Relaxed structures from a DFT study of Ga on Sn's site in SnO2 (P42/mnm)

They can include metastable forms and reference structures, such as a clean host or a free molecule. Learned potentials proposed many of the starting structures, and made any amorphous part.

A periodic cell (GaO80Sn39, charge -1), relaxed in HSE06:
120
Lattice="9.5191 -4.7596 -6.4013 -4.7596 -9.5191 6.4013 -9.5191 4.7596 -6.4013" pbc="T T T"
O 0.921 -0.917 -11.201
O 1.442 -3.317 -9.607
O -1.455 -1.443 -9.602
O -3.301 1.459 -9.601
O -3.81 -5.704 -8.002
O -0.904 -3.818 -8.002
O 3.829 -3.847 -8.002
Sn -2.369 -2.379 -8.002
Sn 2.355 -2.399 -8.002
O -3.835 -0.921 -8.002
O 0.919 -0.916 -8.002
O -5.683 0.92 -8.002
Sn -4.729 -9.482 -6.408
O -3.289 -8.045 -6.447
O -1.47 -6.234 -6.447
O 3.314 -6.228 -6.399
Sn -4.722 -4.787 -6.421
Sn -0.031 -4.797 -6.408
Sn 4.76 -4.76 -6.401
O -3.29 -3.292 -6.399
O 1.442 -3.318 -6.397
O 6.206 -3.292 -6.399
O -6.218 -1.459 -6.403
O -1.455 -1.443 -6.402
Sn -4.759 0 -6.402
O -8.064 1.443 -6.402
O -3.301 1.459 -6.403
Sn -2.38 -7.139 -4.856
O -5.683 -8.584 -4.802
O -0.927 -8.601 -4.796
O 3.852 -8.602 -4.786
Sn 2.386 -7.153 -4.799
Sn -7.146 -7.126 -4.799
Sn 7.154 -7.131 -4.804
O -3.833 -5.678 -4.796
O 0.924 -5.695 -4.802
O 5.686 -5.677 -4.8
O -5.667 -3.843 -4.816
O -0.921 -3.842 -4.8
O 3.834 -3.842 -4.801
Sn -7.133 -2.393 -4.803
Sn -2.365 -2.371 -4.799
Sn 2.365 -2.388 -4.804
O -8.596 -0.936 -4.8
O -3.833 -0.917 -4.802
O 0.921 -0.917 -4.803
O -5.686 0.917 -4.802
Sn -7.154 2.371 -4.799
O -1.467 -10.991 -3.197
Sn -4.756 -9.503 -3.204
Sn -0.007 -9.529 -3.205
Sn 4.797 -9.547 -3.181
O -3.298 -8.053 -3.213
O 1.458 -8.071 -3.2
O 6.229 -8.052 -3.204
O -6.218 -6.207 -3.2
O -1.462 -6.226 -3.213
O 3.301 -6.219 -3.199
Sn -4.752 -4.75 -3.205
Sn -0.003 -4.776 -3.204
Sn 4.76 -4.76 -3.2
Sn -9.556 -4.732 -3.181
O -8.054 -3.306 -3.202
O -3.293 -3.288 -3.196
O 1.455 -3.317 -3.2
O -10.989 -1.474 -3.156
O -6.205 -1.468 -3.204
O -1.442 -1.442 -3.206
Sn -9.55 -0.038 -3.195
Sn -4.759 0 -3.202
O -3.313 1.468 -3.204
Sn 2.381 -11.898 -1.601
O 0.916 -10.445 -1.601
O -5.68 -8.582 -1.601
O -0.924 -8.604 -1.601
O 3.85 -8.6 -1.601
Sn 2.386 -7.154 -1.601
Sn -7.145 -7.124 -1.601
Sn -2.38 -7.139 -1.601
O -8.609 -5.679 -1.601
O -3.835 -5.675 -1.601
O 0.921 -5.697 -1.601
O -10.468 -3.816 -1.601
O -5.676 -3.834 -1.601
O -0.919 -3.844 -1.601
Ga -11.899 -2.38 -1.601
Sn -7.14 -2.381 -1.601
Sn -2.354 -2.361 -1.601
Sn 2.37 -2.381 -1.601
O -8.572 -0.912 -1.601
O -3.829 -0.913 -1.601
O 0.904 -0.942 -1.601
O -1.467 -10.991 -0.005
O 3.295 -10.972 0
Sn -4.756 -9.503 0.002
Sn -0.007 -9.529 0.004
O -3.298 -8.053 0.011
O 1.458 -8.071 -0.001
O -10.988 -6.227 0.003
O -6.218 -6.208 -0.002
O -1.461 -6.226 0.011
Sn -4.752 -4.75 0.004
Sn -0.003 -4.776 0.002
Sn -9.556 -4.732 -0.02
O -8.054 -3.306 0.001
O -3.293 -3.288 -0.005
O -1.442 -1.442 0.004
O 0.908 -10.436 1.615
O -5.683 -8.584 1.601
O -0.927 -8.601 1.594
Sn -7.146 -7.126 1.598
O -8.611 -5.677 1.585
O -3.833 -5.678 1.595
O -0.921 -3.842 1.599
Sn -2.38 -7.139 1.655
O -1.469 -10.987 3.197
Sn -4.728 -9.482 3.207
O -3.289 -8.045 3.246
O -6.225 -6.213 3.2
O -5.706 -8.607 4.801

A periodic cell (GaO80Sn39, net moment 1 μB), relaxed in HSE06:
120
Lattice="9.5191 -4.7596 -6.4013 -4.7596 -9.5191 6.4013 -9.5191 4.7596 -6.4013" pbc="T T T"
O 0.909 -0.926 -11.199
O 1.444 -3.293 -9.6
O -1.475 -1.463 -9.581
Sn -0.016 -0.007 -9.598
O -3.292 1.476 -9.612
O -3.828 -5.693 -7.996
O -0.943 -3.841 -7.983
O 3.831 -3.839 -8.006
Sn -2.431 -2.406 -7.98
Sn 2.375 -2.377 -8.002
O -3.851 -0.913 -7.998
O 0.917 -0.917 -7.999
O -5.68 0.933 -7.999
Ga -4.671 -4.85 -6.491
O -3.293 -8.079 -6.403
O -1.445 -6.234 -6.403
O 3.313 -6.22 -6.408
Sn 0.003 -4.775 -6.401
Sn 4.763 -4.745 -6.405
O -3.366 -3.333 -6.381
O 1.454 -3.306 -6.404
O 6.225 -3.284 -6.409
O -1.477 -1.468 -6.406
O -6.226 -1.447 -6.38
Sn -4.759 0.009 -6.397
Sn -0.016 -0.005 -6.402
O -8.07 1.462 -6.403
O -3.305 1.467 -6.401
O -3.86 -5.66 -4.852
O -5.69 -3.827 -4.854
O -5.683 -8.599 -4.801
O -0.926 -8.586 -4.796
O 3.84 -8.594 -4.79
Sn -7.116 -7.122 -4.821
Sn -2.403 -7.124 -4.809
Sn 2.39 -7.14 -4.798
Sn 7.132 -7.124 -4.797
O 0.932 -5.689 -4.801
O 5.681 -5.665 -4.803
O -0.92 -3.854 -4.798
O 3.835 -3.833 -4.803
Sn -2.394 -2.41 -4.821
Sn 2.369 -2.381 -4.802
Sn -7.226 -2.286 -4.804
O -8.64 -0.872 -4.796
O -3.84 -0.92 -4.801
O 0.904 -0.932 -4.803
O -5.688 0.928 -4.798
Sn -7.147 2.387 -4.801
O -1.461 -10.974 -3.2
Sn 0.003 -9.516 -3.204
Sn 4.756 -9.513 -3.165
O -3.32 -8.051 -3.201
O 1.468 -8.063 -3.196
O 6.211 -8.057 -3.205
O -6.217 -6.183 -3.214
O -1.475 -6.214 -3.199
O 3.311 -6.217 -3.194
Sn -9.526 -4.759 -3.204
Sn -4.682 -4.838 -3.183
Sn 0.011 -4.779 -3.198
Sn 4.761 -4.745 -3.201
O -8.041 -3.306 -3.222
O -3.338 -3.302 -3.215
O 1.458 -3.308 -3.199
O -10.978 -1.458 -3.204
O -6.205 -1.467 -3.223
O -1.478 -1.468 -3.213
Sn -9.555 0.03 -3.187
Sn -4.746 0.018 -3.203
Sn -0.014 -0.004 -3.203
O -3.296 1.477 -3.186
Sn 2.413 -11.855 -1.583
O 0.926 -10.427 -1.596
O -5.687 -8.585 -1.6
O -0.917 -8.603 -1.598
O 3.868 -8.625 -1.553
Sn -2.37 -7.164 -1.594
Sn 2.423 -7.178 -1.59
Sn -7.146 -7.128 -1.602
O -8.6 -5.671 -1.603
O -3.818 -5.703 -1.567
O 0.929 -5.695 -1.59
O -5.66 -3.857 -1.624
O -10.438 -3.83 -1.608
O -0.938 -3.838 -1.618
Sn -11.91 -2.376 -1.603
Sn -7.12 -2.387 -1.607
Sn -2.391 -2.372 -1.605
Sn 2.374 -2.377 -1.601
O -8.591 -0.922 -1.615
O -3.845 -0.919 -1.604
O 0.908 -0.93 -1.605
O -1.462 -10.978 0.002
O 3.336 -10.92 0.018
Sn 0 -9.522 0.005
O -3.302 -8.075 0.005
O 1.455 -8.051 0.023
O -10.985 -6.209 -0.001
O -6.222 -6.212 -0.001
O -1.459 -6.222 0.002
Sn -4.765 -4.752 0.016
Sn -9.527 -4.745 0
Sn -0.025 -4.741 -0.017
O -8.049 -3.302 -0.007
O -3.307 -3.294 -0.003
O -1.465 -1.453 -0.005
Sn -0.002 0.001 -0.002
O 0.927 -10.435 1.603
O -5.69 -8.599 1.598
O -0.92 -8.59 1.6
Sn -7.143 -7.134 1.604
Sn -2.393 -7.137 1.603
O -8.602 -5.676 1.595
O -3.845 -5.676 1.612
O -0.939 -3.822 1.595
O -1.465 -10.976 3.197
O -3.302 -8.075 3.197
O -6.217 -6.211 3.194
O -5.681 -8.591 4.801

A periodic cell (GaO80Sn39, charge -1), relaxed in HSE06:
120
Lattice="9.5191 -4.7596 -6.4013 -4.7596 -9.5191 6.4013 -9.5191 4.7596 -6.4013" pbc="T T T"
O 0.937 -0.938 -11.198
O 1.462 -3.302 -9.602
O -1.463 -1.459 -9.604
Sn 0.008 -0.015 -9.605
O -3.298 1.452 -9.608
O -3.848 -5.694 -8.005
O -0.938 -3.822 -8.007
O 3.845 -3.842 -8.014
Sn 2.396 -2.384 -8.005
Sn -2.418 -2.349 -7.996
O -3.854 -0.91 -7.957
O 0.937 -0.925 -8.002
O -5.666 0.909 -7.957
O -3.293 -8.071 -6.402
O -1.467 -6.209 -6.402
O 3.294 -6.216 -6.402
Sn -4.761 -4.759 -6.402
Sn 4.759 -4.76 -6.402
Sn -0.019 -4.735 -6.402
O -3.292 -3.327 -6.402
O 1.464 -3.299 -6.402
O 6.224 -3.305 -6.402
O -1.438 -1.476 -6.402
O -6.196 -1.431 -6.402
Ga -4.76 -0.001 -6.402
Sn 0.001 -0.011 -6.402
O -3.324 1.43 -6.402
O -8.082 1.475 -6.402
Sn -9.501 4.734 -6.402
O -5.668 -8.607 -4.806
O -0.912 -8.586 -4.799
O 3.827 -8.598 -4.803
Sn -7.13 -7.148 -4.798
Sn -2.38 -7.14 -4.801
Sn 2.37 -7.132 -4.798
Sn 7.123 -7.136 -4.799
O -3.848 -5.694 -4.799
O 0.908 -5.673 -4.806
O 5.673 -5.678 -4.79
O -5.687 -3.846 -4.801
O -0.938 -3.822 -4.797
O 3.845 -3.842 -4.79
Sn 2.396 -2.384 -4.799
Sn -7.112 -2.343 -4.821
Sn -2.418 -2.349 -4.808
O -8.607 -0.911 -4.799
O -3.854 -0.91 -4.847
O 0.937 -0.925 -4.802
O -5.666 0.909 -4.847
Sn -7.102 2.348 -4.808
Sn -4.76 -0.001 -3.256
O -1.445 -10.976 -3.203
Sn 0.013 -9.513 -3.199
Sn 4.746 -9.526 -3.204
O -3.297 -8.066 -3.201
O 6.203 -8.063 -3.2
O 1.462 -8.047 -3.186
O -6.223 -6.232 -3.187
O -1.463 -6.214 -3.201
O 3.297 -6.213 -3.207
Sn -9.506 -4.754 -3.204
Sn -4.773 -4.767 -3.199
Sn -0.009 -4.746 -3.204
O -8.057 -3.288 -3.216
O -3.316 -3.304 -3.203
O 1.462 -3.302 -3.203
O -10.982 -1.454 -3.202
O -6.222 -1.454 -3.196
O -1.463 -1.459 -3.2
Sn -9.528 0.014 -3.199
Sn 0.008 -0.015 -3.199
O -3.298 1.452 -3.196
Sn 4.759 -4.76 -3.147
Sn 2.389 -11.907 -1.606
O 0.931 -10.441 -1.6
O -5.672 -8.609 -1.604
O -0.921 -8.598 -1.6
O 3.833 -8.605 -1.602
Sn -7.167 -7.177 -1.582
Sn -2.38 -7.14 -1.601
Sn 2.407 -7.103 -1.582
O -8.593 -5.675 -1.602
O -3.84 -5.682 -1.6
O 0.912 -5.671 -1.604
O -10.431 -3.827 -1.604
O -5.692 -3.839 -1.6
O -0.937 -3.836 -1.601
Sn -11.899 -2.38 -1.602
Sn -7.149 -2.373 -1.606
Sn -2.397 -2.377 -1.604
Sn 2.417 -2.411 -1.595
O -8.611 -0.914 -1.597
O -3.846 -0.919 -1.613
O 0.937 -0.938 -1.606
O -1.443 -10.979 -0.001
O 3.305 -10.983 -0.001
Sn 0.014 -9.514 -0.001
O -3.301 -8.064 -0.001
O 1.46 -8.05 -0.001
O -10.987 -6.193 -0.001
O -6.22 -6.23 -0.001
O -1.46 -6.216 -0.001
Sn -9.518 -4.762 -0.001
Sn -4.775 -4.766 -0.001
Sn -0.002 -4.75 -0.001
O -8.066 -3.297 -0.001
O -3.317 -3.301 -0.001
O -1.465 -1.462 -0.001
O 0.931 -10.441 1.598
O -5.672 -8.609 1.602
O -0.921 -8.598 1.598
Sn -7.167 -7.177 1.58
Sn -2.38 -7.14 1.599
O -8.593 -5.675 1.6
O -3.84 -5.682 1.598
O -0.937 -3.836 1.599
O -1.445 -10.976 3.201
O -3.297 -8.066 3.199
O -6.223 -6.232 3.185
O -5.668 -8.607 4.805
